LAK on r²SCAN geometries predicts that an O atom (bonded to 2 In, 1 Ga and 1 Zn; 3.20 Å from the defect) at an O vacancy (charge +2; the missing O was bonded to 2 In and 2 Zn; nearest metals Zn at 2.1 Å, In at 2.1 Å, In at 2.5 Å, Zn at 2.7 Å and Zn at 3.3 Å) in amorphous In-Ga-Zn oxide (In:Ga:Zn = 1:1:2) (remark: such values missed their lab check; a learned potential made the glass) has a quadrupole coupling C_Q of ¹⁷O of 3.80 MHz.
r²SCAN predicts that an O atom (bonded to 4 In; 3.14 Å from the defect) at an O vacancy holding two H (charge +2; as one H on metal and a hydroxyl; the missing O was bonded to 3 In; nearest metals In at 1.8 Å, In at 2.5 Å, In at 2.7 Å, Zn at 3.3 Å and In at 3.5 Å) in a-InGaZnO (In:Ga:Zn = 3:1:1) (remark: such values missed their lab check; a learned potential made the glass) has a quadrupole coupling C_Q of ¹⁷O of 0.88 MHz and a field-gradient asymmetry η of 0.89.
r²SCAN with semicore states predicts that an O atom (bonded to 1 In, 1 Ga and 2 Zn at 1.84 to 2.20 Å) in low-density amorphous InGaZnO4 (4.75 g/cm³) (quenched, defect-free, sample ID 1) (remark: such values missed their lab check; a learned potential made the glass) has a quadrupole coupling C_Q of ¹⁷O of 4.37 MHz.
r²SCAN gives an O atom (bonded to 2 In and 1 Ga; 3.36 Å from the defect) at an O vacancy holding one H (charge -1; as H on metal; the missing O was bonded to 4 Zn; nearest metals Zn at 1.5 Å, Zn at 1.7 Å, In at 2.1 Å, Zn at 2.7 Å and Zn at 3.3 Å) in amorphous In-Ga-Zn oxide (In:Ga:Zn = 1:1:4) (remark: such values missed their lab check; a learned potential made the glass; it may ionize in a larger cell; metals trap two of the electrons, and in HSE06 such forms are almost never as stable as charge +1) a quadrupole coupling C_Q of ¹⁷O of 4.74 MHz and a field-gradient asymmetry η of 0.17.
HSE06 on r²SCAN geometries predicts that an O atom (bonded to 2 In and 2 Ga; 3.70 Å from the defect) at interstitial H (charge +1; as a hydroxyl; nearest metals Ga at 2.4 Å, In at 2.7 Å, Ga at 2.8 Å, Ga at 3.0 Å and In at 3.2 Å) in amorphous In-Ga oxide (In:Ga = 2:1) (remark: such values missed their lab check; a learned potential made the glass) has a quadrupole coupling C_Q of ¹⁷O of -2.05 MHz.
HSE06 on r²SCAN geometries predicts that an O atom (bonded to 2 In and 1 Ga; 3.59 Å from the defect) at interstitial H (charge +1; as a hydroxyl; nearest metals Ga at 2.4 Å, Zn at 2.6 Å, In at 2.7 Å, Ga at 2.8 Å and In at 2.9 Å) in a-InGaZnO (In:Ga:Zn = 2:2:1) (remark: such values missed their lab check; a learned potential made the glass) has a quadrupole coupling C_Q of ¹⁷O of 5.21 MHz.
r²SCAN gives an O atom (bonded to 1 In, 1 Ga and 1 Zn; to 2 In, 1 Ga and 1 Zn without the defect; 3.01 Å from the defect) at an O vacancy (charge +2; the missing O was bonded to 2 In and 1 Ga; nearest metals In at 2.2 Å, Ga at 2.7 Å, Zn at 2.7 Å, In at 2.7 Å and Zn at 3.0 Å) in a-InGaZnO (In:Ga:Zn = 2:1:1) (remark: such values missed their lab check; a learned potential made the glass; the sign means little, as η is near 1) a quadrupole coupling C_Q of ¹⁷O of 3.93 MHz and a field-gradient asymmetry η of 0.99.
LAK on r²SCAN geometries predicts that an O atom (bonded to 2 In and 2 Zn; to 1 In and 3 Zn without the defect; 2.68 Å from the defect) at an O vacancy (charge +2; the missing O was bonded to 1 In and 3 Zn; nearest metals Zn at 2.1 Å, In at 2.2 Å, Zn at 2.3 Å, Zn at 2.4 Å and In at 3.4 Å) in amorphous In-Zn-O with In:Zn = 1:3 (remark: such values missed their lab check; a learned potential made the glass; includes a lasting rearrangement of the glass; the sign means little, as η is near 1) has a quadrupole coupling C_Q of ¹⁷O of 2.69 MHz.